compound  symmetry  case  functional  volume per atom [Å³/atom]
AlBN2  Pmc21, orthorhombic  -  DFT-PBEsol  8.1
TiWCu  I4mm, tetragonal  -  DFT (r2SCAN)  14.6
BaZnGa2Si  I-4m2, tetragonal  -  DFT-PBEsol  20.8
PtCoNi2Ge2  P4mm, tetragonal  -  MACE-MPA-0 (machine-learned potential)  13.2
Ta3W2Mo  P2/m, monoclinic  -  N12  16.5
SbBPAs  Pmm2  -  MS-PBEl  22.4
WRu2Ga  Fm-3m, cubic  -  DFT (LDA)  13.8
Ge7Si3C4  R3m, rhombohedral  -  rev-vdW-DF2  16.3
HfNb2C3  P-3m1, trigonal  -  DFT (r2SCAN)  13.6
Mo3Cu  Pm-3n, cubic  -  mBEEF  14.3
Cd5S2Se2Te  Imm2, orthorhombic  -  DFT (LDA)  27.3
ScBiSbInO6  R3, rhombohedral  2 GPa  hybrid DFT (HSE06)  14.5
Sc3InN4  Pm-3m  at 2.5 GPa  DFT-PBEsol  11.4
AgGa3As2Se2  P-4m2, tetragonal  -  optB88-vdW  25.2
InSnSb  P63mc, hexagonal  uniaxial strain ∥ [0001]: -1.2%  PET-OMAD-S (machine-learned potential)  28.9
YTaSbO  P4/nmm, tetragonal  -  DFT (r2SCAN)  19.7